First-principles data

[r2SCAN] rhodium interstitial in amorphous Si2N2O, defect charge -1, energetically preferred site of each cell, arithmetic mean over cells (remark: a learned potential made the glass): Bader charge of Rh = -0.66 e, net spin magnetization = 0.0 Bohr magnetons
[r2SCAN] rhodium interstitial in amorphous Ta3N5, defect charge +2, energetically preferred site of each cell, arithmetic mean over cells (remark: a learned potential made the glass): Bader charge of Rh = 0.76 e, net spin magnetization = 1 Bohr magnetons
[r2SCAN] rhodium interstitial in amorphous LaAlO3, defect charge -1, energetically preferred site of each cell, arithmetic mean over cells (remark: a learned potential made the glass): Bader charge of Rh = -0.63 e, net spin magnetization = 0.0 Bohr magnetons
[r2SCAN on r2SCAN+rVV10 geometries] bare Rh(111), surface Rh atom (bonded to 9 Rh, and to O of the adsorbate; 0.1 Å above the adsorbate-free surface's top heavy atom) beside intact adsorbed SiMe3(OH), coverage 1.01 per nm²: initial-state Bader charge of Rh (no core hole) = 0.12 e, Bader charge on Rh in the core-hole state, including the charge of the hole = -0.01 e